Computed values

With MACE-MPA-0+D3(BJ) (machine-learned potential), we obtain for Hf₃Zr₂S₁₀ (hafnium zirconium sulfide) [#12] a volume of 21.7 Å³/atom.
Calculations on a free-standing 2D crystal of FeSe (iron selenide) [#129] (thickness 1 layer) with DFT-LDA (remark: doubtful: it includes the strain energy of another functional's geometry) yield a formation enthalpy of -0.29 eV atom⁻¹.
With DFT (r2SCAN), we obtain for a neutral vacancy on the Bi sublattice (VBi) (site 1 of 2) in Na₂AgBi₃S₆ (sodium silver bismuth sulfide) [#2] (24-atom supercell) a maximum spin magnetic moment on a single atom of 0.182 μB.
Calculations on the (010) surface of Rb₂Cs₂Se₃S₃ [#8] (15.9 Å thick film) with DFT-LDA yield an electron affinity (EA) of 3.60 eV.
With DFT (PBE), we obtain for a neutral vacancy on the La sublattice (VLa) (site 5 of 5) in La₅YO₉ (lanthanum yttrium oxide) [#156] (45-site supercell, all Δμ = 0 relative to the elemental phases) an E_f of 11.83 eV.
With PET-OMat-S (machine-learned potential), we obtain for Ga₆AlInP₆As₂ [#1] a volume of 22.2 Å³/atom.
With DFT (PBEsol), we obtain for BaZrO₂ (barium zirconium oxide) [#160] (remark: doubtful: it includes the strain energy of another functional's geometry) a formation enthalpy of -2.35 eV atom⁻¹.
With HSE06@PBE, we obtain for Li₃PS₄ [#121] a computed energy gap of 3.93 eV.
With DFT (PBE), we obtain for InAlO₃ (indium aluminum oxide) [#160] a cell parameter a of 3.276 Å, a length of lattice vector c of 18.14 Å, a crystal density of 5.609 g/cm³, an average nearest-neighbor distance ⟨d_NN⟩ of 1.957 Å and a min. internuclear distance of 1.891 Å.
Calculations on Ca₃S₂Se [#187] with DFT (PBEsol) yield a Θ_D (elastic) of 388.7 K.
Calculations on the Hf-Zr-W compound HfZrW₄ [#216] with RPBE yield an electronic density of states near the Fermi level (within about 0.4 eV) of 0.466 states/eV per atom.
With optB88-vdW, we obtain for a neutral Ta vacancy in TaWMoP3 [P3m1] (24-atom cell) an electronic density of states near the Fermi level (within about 0.4 eV) of 0.355 states/eV per atom.
With DFT (PBEsol), we obtain for MgZnSc4N4F4 [F-43m] (remark: doubtful: it includes the strain energy of another functional's geometry) a mixing energy relative to MgSc₂N₂F₂ and ZnSc₂N₂F₂ in the F4̄3m structure of -62.37 meV per atom.
With PET-OMat-S (machine-learned potential), we obtain for CoNiB₂ (cobalt nickel boride) [#26] a formation enthalpy of -0.30 eV atom⁻¹.
Calculations on Sb₄Se₃Te₃ [#12] with PET-MAD-S 1.6+D3(BJ) (machine-learned potential) yield a formation enthalpy of -0.20 eV atom⁻¹.
With WC, we obtain for Sb at the Ge position (SbGe) (next to 1 Ge and 3 Si) in SiGe [#8] (biaxial ε_∥ = -1% in (101̄0) ({211} in cubic indices), 1/27 substitution) a computed widest gap in the density of states around E_F of 0.245 eV and a computed energy gap between occupied and unoccupied states of 0.000 eV. As measured, Si0.5Ge0.5 (alloy, amorphous) has an optical gap of 1.45 eV (film, hydrogenated a-Si,Ge:H, about 50 at.% Ge, glow discharge, Tauc plot).
With DFT (PBE), we obtain for the (100) surface of Pb₃STe₂ [#139] (11.1 Å thick film) a valence band maximum below the vacuum level of 4.41 eV.
Calculations on rammelsbergite (NiAs2) [Pnnm] with DFT-LDA (remark: doubtful) yield an electronic density of states near the Fermi level (within about 0.2 eV) of 0.365 states/eV per atom.
Calculations on the (100) surface of Ti₅MoN₆ (titanium molybdenum nitride) [#12] (13.4 Å thick film) with DFT (r2SCAN) yield an average nearest-neighbor distance ⟨d_NN⟩ of 2.063 Å, a vertical distance between the film's topmost and bottommost nuclei of 12.08 Å and a min. internuclear distance of 1.977 Å.
Calculations on the (100) surface of HfZrSe₄ (hafnium zirconium selenide) [#119] (5.3 Å thick film) with DFT (PBEsol) yield a valence band maximum below the vacuum level of 5.84 eV.
With DFT (r2SCAN), we obtain for the (010) surface of Ga₂Al₂P₃As [#8] (7.9 Å thick film) an average nearest-neighbor distance ⟨d_NN⟩ of 2.343 Å, a vertical distance between the film's topmost and bottommost nuclei of 6.476 Å and a min. internuclear distance of 2.314 Å.
With DFT (PBE), we obtain for the (010) surface of InGaAlAs₃ (indium gallium aluminum arsenide) [#44] (10.4 Å thick film) an electron affinity (EA) of 4.16 eV.
Calculations on the (110) surface of Heusler NbRu₂Al (8.6 Å thick film) with DFT (PBEsol) yield a work function φ of 4.57 eV.
With DFT (PBEsol), we obtain for the (010) surface of CoNiGeSi [#31] (10.5 Å thick film) a surface energy of 2.39 J/m^2.
With DFT (PBEsol), we obtain for the (010) surface of YGaAl₂N₄ (yttrium gallium aluminum nitride) [#12] (6.1 Å thick film) an electron affinity (EA) of 2.82 eV.
With PBE+D3(BJ), we obtain for a sheet of Sn2S3Se [Cm] (2 layers) (remark: doubtful) an electron affinity (EA) of 5.12 eV.
With LAK, we obtain for CsKBr₂ (cesium potassium bromide) [#166] a computed widest gap in the density of states around E_F of 4.597 eV and a computed energy gap between occupied and unoccupied states of 4.597 eV.
With HSE06@PBE, we obtain for HfSiC₂ [#156] a computed widest gap in the density of states around E_F of 1.377 eV and a computed energy gap between occupied and unoccupied states of 1.377 eV.
Calculations on a neutral vacancy on the Zn sublattice (VZn) (site 1 of 2) in BeZn₃O₄ (beryllium zinc oxide) [#121] (32-atom supercell) with DFT (PBE) yield a total spin magnetic moment of the cell of 2 μB and a maximum spin magnetic moment on a single atom of 0.449 μB.
With DFT-LDA, we obtain for a neutral Ga-on-Al antisite defect (GaAl) in Ga₂Al₂GeO₈ [#12] (26-site supercell, all Δμ = 0 relative to the elemental phases) (remark: doubtful: it includes the strain energy of another functional's geometry) an E_f of 3.10 eV.
With DFT (PBE), we obtain for the (001) surface of Ruddlesden-Popper Ba₂RuO₄ (6.8 Å thick film) a net magnetization of 0.27 μB/atom.
Calculations on the (112̄0) surface of AgBiS₂ (silver bismuth sulfide) [#166] (8.0 Å thick film) with DFT (PBE) yield a computed energy gap of 0.83 eV. In the lab, bulk AgBiS2 (cubic distorted rocksalt, Fm-3m) shows an optical gap of 0.9 eV (bulk).